BEEF-vdW gives NiAl<sub>3</sub> intermetallic (Pmmm, #47) a density of states N(E) averaged over approximately E<sub>F</sub> ± 0.4 eV of 0.411 states/eV per atom.

MACE-MPA-0 (machine-learned potential) predicts that Sr2InGa3O8 (R-3m) has a formation energy of -2.15 eV per atom.

HSE06 predicts that a (100)-oriented surface of indium gallium aluminum arsenide In<sub>2</sub>GaAl<sub>2</sub>As<sub>5</sub> (C2, #5) (4.6 Å slab) has an ionization potential of 4.97 eV.

SG4 gives a (10-10)-oriented surface of RuIr<sub>3</sub> intermetallic (P6<sub>3</sub>/mmc, #194) (9.4 Å slab) (remark: doubtful: it includes the strain energy of another functional's geometry) a specific surface energy of 3.07 J m-2.

HSE06 predicts that Ni substituting for W in D019 WIr3 (P63/mmc) (1 in 6) has a density of states N(E) averaged over approximately E<sub>F</sub> ± 0.4 eV of 0.319 states/eV per atom, a spin polarization near the Fermi level of -0.29 %, a total spin moment m<sub>s</sub> of the cell of 1.995 μB and a max. atomic spin moment m<sub>s</sub> of 1.522 μB.

r²SCAN+SOC predicts that the (110) surface of FePd4 (I4/m) (4.3 Å film) has a WF of 4.73 eV.

r²SCAN+rVV10 predicts that titanium replacing manganese in manganese boride MnB (Cmcm, #63) (on 1 of 12 sublattice sites) has a density of states N(E) averaged over approximately E<sub>F</sub> ± 0.4 eV of 0.371 states/eV per atom, a spin polarization near the Fermi level of 14.63 %, a total spin moment m<sub>s</sub> of the cell of 22.01 μB and a max. atomic spin moment m<sub>s</sub> of 2.242 μB.

PBEsol predicts that Ni substituting for Rh in MnRhSi (Pnma) (12.5% Ni) has a density of states N(E) averaged over approximately E<sub>F</sub> ± 0.4 eV of 0.591 states/eV per atom, a spin polarization near the Fermi level of -26.88 %, a total spin moment m<sub>s</sub> of the cell of 25.7 μB and a max. atomic spin moment m<sub>s</sub> of 3.244 μB.

PET-MAD-S 1.6 (machine-learned potential) predicts that the (10-10) surface of Sr2Ag3In6 (P-62m) (21.9 Å film) has a specific surface energy of 0.74 J m-2.

PBEsol predicts that a (001)-oriented surface of titanium telluride Ti<sub>2</sub>Te<sub>3</sub> (C2/m, #12) (17.3 Å slab) has a WF of 4.25 eV.

MS-B86bl predicts that As substituting for Sb in Zr6PtSb2 (P31m) (1 in 12) has a density of states N(E) averaged over approximately E<sub>F</sub> ± 0.4 eV of 0.718 states/eV per atom.

PBEsol gives the lithium copper oxide Li<sub>5</sub>CuO<sub>4</sub> (C2/m, #12) an atomic volume of 9.4 Å³ per atom.

HSE06 gives the rubidium lithium zinc oxide RbLiZnO<sub>2</sub> (I-4m2, #119) an a-axis lattice constant of 3.500 Å, a unit cell dimension c of 11.58 Å, a mass per unit volume of 4.441 g/cm3, an average distance from each atom to its closest neighbor of 2.221 Å and a separation of the closest pair of atoms of 1.987 Å.

r2SCAN predicts that indium replacing tin (next to 2 Ge and 2 Sn) in Sn<sub>3</sub>SiGe<sub>4</sub> (Pmm2, #25) (on 1 of 12 sublattice sites) has an energy of substitution of -0.02 eV.

r2SCAN predicts that a (110)-oriented surface of TiNiGe half-Heusler (7.9 Å slab) has a calculated minimum direct band gap of 0.221 eV.

r2SCAN gives the neutral gallium vacancy (site 1 of 4) in Ga<sub>9</sub>NAs<sub>8</sub> (P31m, #157) (36-atom supercell) a maximum host-atom displacement Δr<sub>max</sub> of 0.381 Å.

r2SCAN predicts that neutral antisite bismuth on the calcium sublattice (next to 5 Ag, 3 Bi and 6 Ca) in Ca<sub>4</sub>Ag<sub>3</sub>Bi intermetallic (R-3m, #166) (32-atom supercell) has a density of states N(E) averaged over approximately E<sub>F</sub> ± 0.4 eV of 0.448 states/eV per atom.

HSE12 gives a (110)-oriented surface of Zn<sub>2</sub>OS (I-42d, #122) (7.0 Å slab) (remark: doubtful: it includes the strain energy of another functional's geometry) a specific surface energy of 0.62 J m-2.

PBEsol predicts that neutral antisite silicon on the magnesium sublattice in magnesium cerium silicide MgCe<sub>2</sub>Si<sub>2</sub> (P4/mbm, #127) (30-atom supercell) (remark: doubtful: the average over energy may be far from the value at the Fermi level itself, and can even change the other way) has a spin polarization near the Fermi level of 46.48 %.

PBEsol predicts that a (100)-oriented surface of Cd<sub>2</sub>STe (Pmn2<sub>1</sub>, #31) (10.9 Å slab) has a specific surface energy of 0.30 J m-2.

mTASK gives CsNa2TaSe4 (I-42m) a hole effective mass (harmonic mean over directions) of 1.884 m₀.

r2SCAN gives a (10-10)-oriented surface of Pd<sub>2</sub>AgSn<sub>2</sub> intermetallic (P-3m1, #164) (11.8 Å slab) an average distance from each atom to its closest neighbor of 2.698 Å, a z<sub>max</sub> − z<sub>min</sub> of the slab's atomic positions of 10.43 Å and a separation of the closest pair of atoms of 2.608 Å.

M05-2X gives the lanthanum manganese fluoride LaMnF<sub>5</sub> (C2/c, #15) (remark: not the ground state) a calculated largest E<sub>g</sub> near the Fermi energy of 8.894 eV, a calculated HOMO-LUMO gap of 8.894 eV and a max. atomic spin moment m<sub>s</sub> of 4.644 μB.

GAM gives tantalum replacing niobium in yttrium niobium silicide YNbSi (P4/nmm, #129) (on 1 of 8 sublattice sites) (remark: doubtful: it includes the strain energy of another functional's geometry) an energy of substitution of 0.09 eV.